Computed values

According to GGA-PBEsol, substitutional Sn on the In site (next to 6 Ag and 2 In) in Sr-Ag-In compound Sr3Ag8In3 (C2/m) (1-in-6 replacement) has an electronic DOS in a window of about ±0.4 eV centered on the Fermi energy of 0.450 states/eV per atom.
At the vdW-DF3-opt1 level, neutral antisite Ca on the Pt sublattice in Ca2PtNiN (calcium platinum nickel nitride) (P4/mmm) (simulation box of 30 atoms) shows an electronic DOS in a window of about ±0.4 eV centered on the Fermi energy of 0.471 states/eV per atom.
According to v2-sregTM, PoS2 (Fm-3m) has an electronic DOS in a window of about ±0.4 eV centered on the Fermi energy of 0.264 states/eV per atom.
At the r²SCAN level, MnPd14Cu (P4/mmm) shows an electronic DOS in a window of about ±0.4 eV centered on the Fermi energy of 1.146 states/eV per atom, a spin polarization near EF of -16.49 % and a maximum site-projected spin moment of 4.258 μB.
At the GGA-PBEsol level, neutral antisite Ti on the Sn sublattice in ScTiSnN (scandium titanium tin nitride) (P63mc) (simulation box of 32 atoms) shows an electronic DOS in a window of about ±0.4 eV centered on the Fermi energy of 0.575 states/eV per atom.
According to optB86b-vdW, the neutral Zr vacancy (14-fold site) in Zr4O (zirconium oxide) (Pm-3m) (simulation box of 40 atoms) has an electronic DOS in a window of about ±0.4 eV centered on the Fermi energy of 0.875 states/eV per atom.
According to r²SCAN, LaRhGa (P4/nmm) has an electronic DOS in a window of about ±0.4 eV centered on the Fermi energy of 0.676 states/eV per atom.
According to r²SCAN, the Y-Ag-Al compound Y3Ag2Al (C2/m) has an electronic DOS in a window of about ±0.4 eV centered on the Fermi energy of 0.699 states/eV per atom, an arithmetic mean of the Voigt and Reuss shear moduli of 28.50 GPa, a polycrystalline Young's modulus (Hill) of 75.29 GPa, a Poisson's ratio from the Hill-averaged bulk and shear moduli of 0.321, a longitudinal acoustic velocity (polycrystalline average) of 4.277 km/s and an isotropic aggregate VS of 2.196 km/s.
At the r2SCAN+SOC level, neutral antisite B on the Pt sublattice (12-fold site) in LaPt3B (lanthanum platinum boride) (Pm) (simulation box of 30 atoms) shows an electronic DOS in a window of about ±0.4 eV centered on the Fermi energy of 0.290 states/eV per atom.
According to r2SCAN+rVV10, the neutral Co vacancy (next to 6 Co) in Ta-Co-Ag compound Ta4Co7Ag (R-3m) (simulation box of 36 atoms) has an electronic DOS in a window of about ±0.4 eV centered on the Fermi energy of 1.019 states/eV per atom, a spin polarization near EF of -1.29 %, a M_tot per cell of 36.46 μB and a maximum site-projected spin moment of 1.766 μB.
At the WC level, Al substituting for Ge in Zr2Fe3Ge (P63/mmc) (1 in 6) shows an electronic DOS in a window of about ±0.4 eV centered on the Fermi energy of 0.680 states/eV per atom, a spin polarization near EF of -5.33 %, a M_tot per cell of 24.2 μB and a maximum site-projected spin moment of 1.696 μB.
At the HSE06 level, NiPdIr4Si4 (nickel palladium iridium silicide) (C2/m) shows an electronic DOS in a window of about ±0.4 eV centered on the Fermi energy of 0.313 states/eV per atom and an alloy formation enthalpy from the P-3m1 parent compounds NiIr2Si2 and PdIr2Si2 of 5.657 meV/atom.